| Formula | Symmetry | System | Theory | Remark | Result |
|---|---|---|---|---|---|
| OH-terminated α-cristobalite SiO2(101) with 4.9 single Si-OH groups per nm² | - | band of the Si-O stretch of OH bonded to Si (the higher in wavenumber of 2 such; one mode per cell) at the reacting site before the step Hf-O-H* + SiMe3(NMe2) → Hf-O-SiMe3* + HNMe2 (earlier: HfCl4 binds at O-H and loses Cl as HCl, then H2O replaces the grafted group's Cl with OH, releasing HCl (three times)), 1.6 nm² cell | PBEsol | such values missed their lab check in r2SCAN+rVV10 | harmonic wavenumber 944 cm-1 |
| platinum dialuminide (PtAl2) | Fm-3m, no. 225 | fluorite-type structure, in biaxial tension in (100), equal strains in the plane, free along its normal | r²SCAN | - | strain normal to the plane (at 0.8% biaxial strain) -1.0 %; strain normal to the plane (at 2% biaxial strain) -2.3 %; strain normal to the plane (at 4% biaxial strain) -4.3 %; strain normal to the plane (at 6% biaxial strain) -5.8 %; strain normal to the plane (at 8% biaxial strain) -7.2 %; strain normal to the plane (at 10% biaxial strain) -8.4 % |
| Hf(NMe2)4 on bare InAs(110) | - | coverage 0.64 per nm², intact | RPBE-D3//r²SCAN+rVV10 | the same calculation in r2SCAN+rVV10 missed its lab check | adsorption energy (negative if bound) -1.28 eV |
| o-hafnium oxide | Pca2_1, no. 29 | titanium-hydrogen pair (Ti(Hf)–H(i)), charge +2, spin 1/2, about C1 symmetry, nucleus: Ti with 7 O at 1.89 to 2.43 Å and 1 H at 2.33 Å, part of the defect, 2.07 Å from the atom with the most spin | HSE06 | the electron may be partly the host's own | net spin on the atom (in its Voronoi cell) -0.045 electrons; net s spin on the atom (in its PAW sphere) -0.002 electrons; net p spin on the atom (in its PAW sphere) -0.003 electrons; net d spin on the atom (in its PAW sphere) -0.044 electrons |
| on Cu(111), the step Cu(cyclo-CCHCHCHCH)(a) → Cu(a) + cyclo-CCHCHCHCH(a) | - | - | r²SCAN+rVV10//rev-vdW-DF2 | the same calculation in rev-vdW-DF2 missed its lab check; an adsorbate's ring lies on the surface, and has nearly left its metal | activation barrier from the adsorbed reactant 0.72 eV |
| zincite (zinc oxide) | - | nickel interstitial, charge +2, 2 unpaired electrons | PBEsol | - | distance from Ni to O (the 3 nearest O) 2.04 Å; stretching force constant between Ni and O (the 3 nearest O) 4.1 eV/Å²; distance from Ni to O (the 4th to 6th nearest O) 2.29 Å; stretching force constant between Ni and O (the 4th to 6th nearest O) -0.2 eV/Å²; distance from Ni to Zn (the 3 nearest Zn) 2.37 Å; stretching force constant between Ni and Zn (the 3 nearest Zn) 6.3 eV/Å² |
| aqueous conversion of [Hf(C6H5O7)(H2O)5]⁺ (square antiprismatic, singlet, ligand bound by 1 alcohol O and 2 carboxyl O, protonated at carboxyl O) to [Hf(C6H5O7)(H2O)4]⁺ (capped trigonal prismatic, singlet, ligand bound by 1 alcohol O and 2 carboxyl O, protonated at carboxyl O) | - | balanced by liquid water; ligand, in any protonation state: citrate | PBE0-D3(BJ)/SMD//B3LYP-D4 with no outer waters | not checked against measurements | standard Gibbs energy change at 25 °C -2.0 kJ/mol |
| reaction Rh(EtCp)(CO)2* + H* → Rh(CO)2* + EtCpH* on Rh(111) | - | EtCpH: 1-ethylcyclopentadiene | harmonic transition-state theory on optB88-vdW//rev-vdW-DF2 | the same calculation in rev-vdW-DF2 missed its lab check on barriers; a ligand is bound by another atom than usual; the path may rise further; only an estimate, as no saddle converged | log10 of the backward rate constant in s⁻¹ (300 °C, per site at unit coverages) 4.3 |
| the reaction AlCl3* + CuCl* → AlCl4* + Cu* on Al/Cu-terminated η2-CuAl(001) (axes b < c < a) | - | - | optB88-vdW//rev-vdW-DF2 | this method puts whole depositions too far uphill | reaction energy (each species adsorbed separately) 0.47 eV |
| N2O(ads) → N2(ads) + O(ads) on Ir(111) at a CO precoverage of 7.8 nm⁻² | - | 1.03 nm² cell | harmonic transition-state theory on optB88-vdW//rev-vdW-DF2 | the same calculation in rev-vdW-DF2 missed its lab check on clean surfaces' barriers | log10 of the backward rate constant in s⁻¹ (300 °C, per site at unit coverages) -5.4; log10 of the reaction probability per collision from the gas (300 °C, if the layer doesn't block it) -1.8 |
| lone Mn adatom at a step of Au(100) whose edge runs along a close-packed row | - | - | RPBE | the same calculation in r2SCAN+rVV10 missed its lab check on barriers | hopping barrier on the upper terrace 0.731 eV; hopping barrier along the step's foot 0.460 eV; barrier for descending the step by a hop, from its upper edge 0.854 eV; Ehrlich-Schwoebel barrier by a hop (descent saddle less terrace saddle) 0.159 eV; barrier for descending the step by exchange, from its upper edge 0.112 eV; Ehrlich-Schwoebel barrier by exchange (descent saddle less terrace saddle) -0.582 eV |
| reaction Ni(acac)2(g) + 2 BH3(g) → Ni(s) + 2 BH2OC(CH3)(CHC(CH3)(O))(g) + H2(g) | - | acac: acetylacetonate | ωB97M-V with measured sublimation enthalpies | this method missed its lab check | reaction enthalpy at 298 K -4.08 eV |
| amorphous Ga-Zn oxide (Ga:Zn = 2:1) | - | O atom (bonded to 2 Ga and 2 Zn; 3.07 Å from the defect) at interstitial H (charge -1; as H on metal; nearest metals Ga at 1.6 Å, Zn at 2.5 Å, Zn at 3.0 Å, Zn at 3.1 Å and Zn at 3.2 Å) | r²SCAN | such values missed their lab check; a learned potential made the glass; usually not the lowest form at this charge | quadrupole coupling C_Q of ¹⁷O 4.00 MHz; field-gradient asymmetry η 0.73 |
| amorphous indium-zinc oxide (5:1 In:Zn) | - | O atom (of a hydroxyl; neighbours In at 2.24 Å (which has 6 O), In at 2.37 Å (6 O), In at 2.46 Å (6 O); H at 0.971 Å; 0.97 Å from the defect) at interstitial H (charge +1; as a hydroxyl; nearest metals In at 2.7 Å, Zn at 2.7 Å, In at 2.8 Å, In at 2.9 Å and In at 3.2 Å) | r²SCAN ΔSCF | a learned potential made the glass; includes a lasting rearrangement of the glass; without the cell's charged background, about 0.2 eV higher per unit of positive charge | core-level O 1s binding-energy shift (relative to its element's mean in the defect-free film) 1.60 eV |
| F-43m SiGe containing 3.7×10²⁰ cm⁻³ of Se_Si defects (1.56% of Si sites) | - | ordered alloy, periodic array of neutral dopants, at the undoped r2SCAN lattice, site symmetry -43m, no spin-orbit coupling | r²SCAN | not checked against measurements; its carriers are neither clearly free nor bound | calculated mean energy of the impurity band in the gap (above the valence band edge) 0.64 eV; calculated bottom of the impurity band in the gap (above the valence band edge) 0.26 eV; calculated top of the impurity band in the gap (above the valence band edge) 0.77 eV; filling of the impurity band in the gap 95 %; share on Se of the impurity band in the gap 12 %; share on Se's neighbors of the impurity band in the gap 41 % |
| the gas-phase ion-pair formation e⁻ + FeCpEt(CO)2 → FeCpEt(CO)⁻ (rearranged) + CO⁺ + e⁻ | - | - | r²SCAN-D4//ωB97X-D3(BJ) | not checked against measurements; the double hybrid and the other functionals disagree | thermochemical threshold energy at 0 K 14.43 eV |
| beta-silicon nitride | - | germanium-hafnium pair (Ge(Si)–Hf(Si)), net spin 1 μB at charge -1 and 0 μB at charge -2, in a metastable form at charge -2 | DD-r²SCAN | one charge is never the lowest (negative U); such barriers missed their lab check, and real ones can be far lower | classical capture barrier from the configuration-coordinate curves (electron capture at charge -1) 0.00 eV; Marcus capture barrier (electron capture at charge -1) 0.01 eV |
| sinoite (disilicon dinitride oxide) | - | fluorine-phosphorus pair (F(O)–P(Si)), charge +1, spin 1/2, about C1 symmetry, nucleus: N with 1 P at 1.65 Å and 2 Si at 1.77 to 1.78 Å, 1.65 Å from the atom with the most spin | HSE06 | - | net p spin on the atom (in its PAW sphere) 0.091 electrons |
| shorted MIM capacitor with a wurtzite Al0.67Sc0.33N(0001) dielectric and Mo(110) electrodes | - | 8 cation planes thick, ordered alloy with zigzag chains of the rarer cation, bcc Mo strained to fit the film, abrupt single-domain model, with Al in place of all the outermost cations at its top interface, polarized away from the top interface, planes counted from the interface that the polarization points away from | r²SCAN+rVV10 | not checked against measurements | density of states at the Fermi level in cation plane 7 0.011 per eV per cation; density of states at the Fermi level in cation plane 8 0.052 per eV per cation |
| iridium oxide (IrO2) | P4_2/mnm, no. 136 | boron interstitial, most stable site, B next to 4 O | r²SCAN | rough, from a coarse k-mesh | relaxation volume 8.3 Å³ |
| gaseous WCl5(py) | - | name: pentachloro(pyridine)tungsten | B2GP-PLYP-D3(BJ)//ωB97X-D3(BJ) | not checked against measurements | vertical ionization energy 7.70 eV; adiabatic ionization energy 7.59 eV; vertical electron affinity 2.71 eV; adiabatic electron affinity 3.00 eV; anion vertical detachment energy 3.18 eV |
| otherwise H-covered Si(110) | - | band of the Si-H stretch of SiH2 bonded to C and Ge (2 modes per cell) at the reacting site after the step SiH3CH3(g) → SiH2CH3* + H* (at two bonded surface atoms (bare Ge and bare Ge)), 1.3 nm² cell | rev-vdW-DF2 | the product may have lower forms | harmonic wavenumber (intensity-weighted mean) 2141 cm-1 |
| zinc-blende gallium arsenide | - | osmium-on-gallium substitution, charge +1, atom: As with 1 Os at 2.37 Å and 3 Ga at 2.50 Å, 2.4 Å from the defect | r²SCAN ΔSCF | such values missed their lab check; one k-point can split like atoms by about 0.3 eV | core-level As 3d binding-energy shift (relative to the perfect crystal) 0.37 eV; initial-state part of the As 3d shift (relative to the perfect crystal) 0.49 eV; final-state (screening) part of the As 3d shift (relative to the perfect crystal) -0.12 eV |
| calcium and zirconium co-doped GaN, hexagonal BN-like polymorph with planarity enforced, 8.33% and 8.33% of cation sites respectively | - | clamped to the wurtzite phase's (0001) plane at -2% biaxial strain, one quasi-random Ga40Ca4Zr4N48 cell | LDA | the same calculation in HSE06 missed its lab check | calculated band gap (counting any defect levels) 1.64 eV |